Computed values

compound; space group; system; method; remark; result
BaMg2Sb2; P-3m1; interstitial H; DD-RSH-CAM; -; "(+/-) transition level above the valence band 0.55 eV; (+/-) transition level below the conduction band 0.91 eV"
H13LiMg4Os2; P63/mmc, #194; point defect Os_i; r2SCAN with HSE06 band edges; further charges may be stable; "(2-/4-) transition level above the valence band 3.40 eV; (2-/4-) transition level below the conduction band 1.19 eV"